amorphous InGaO_x (In/Ga = 2/1), O atom (bonded to 4 In at 2.13 to 2.23 Å), defect-free, quenched sample 8 | r2SCAN (remark: such values missed their lab check; a learned potential made the glass) | ¹⁷O QCC (C_Q) -1.55 MHz | quadrupolar asymmetry parameter ηQ 0.88
amorphous In-Zn oxide (In:Zn = 1:3), O atom (of a hydroxyl; neighbours Zn at 2.12 Å (which has 4 O), In at 2.21 Å (6 O), In at 2.27 Å (4 O); H at 0.969 Å; 0.97 Å from the defect) at an O vacancy holding two H (charge +2; as one H on metal and a hydroxyl; the missing O was bonded to 1 In and 3 Zn; nearest metals In at 1.9 Å, Zn at 2.2 Å, Zn at 2.2 Å, Zn at 2.3 Å and In at 3.3 Å) | LAK on r²SCAN geometries (remark: such values missed their lab check; a learned potential made the glass) | ¹⁷O QCC (C_Q) -6.64 MHz | quadrupolar asymmetry parameter ηQ 0.06
amorphous mixed oxide of indium, gallium and zinc in the atomic proportions 2:3:1, O atom (bonded to 2 Ga and 1 Zn; 3.24 Å from the defect) at an O vacancy holding one H (charge +1; as H on metal; the missing O was bonded to 2 In and 1 Ga; nearest metals Ga at 1.9 Å, In at 1.9 Å, In at 2.5 Å, Ga at 2.9 Å and Zn at 3.0 Å) | LAK on r²SCAN geometries (remark: such values missed their lab check; a learned potential made the glass) | ¹⁷O QCC (C_Q) 5.29 MHz
amorphous InGaO_x (In/Ga = 1/5), O atom (neighbours Ga at 1.81 Å (which has 4 O), In at 2.18 Å (6 O), In at 2.32 Å (5 O); 3.13 Å from the defect) at an O vacancy holding one H (charge -1; as H on metal; the missing O was bonded to 1 In and 2 Ga; nearest metals Ga at 1.7 Å, In at 1.9 Å, Ga at 2.1 Å, Ga at 3.1 Å and Ga at 3.6 Å) | r2SCAN (remark: such values missed their lab check; a learned potential made the glass; metals trap two of the electrons, and in HSE06 such forms are almost never as stable as charge +1) | ¹⁷O QCC (C_Q) -3.83 MHz | quadrupolar asymmetry parameter ηQ 0.62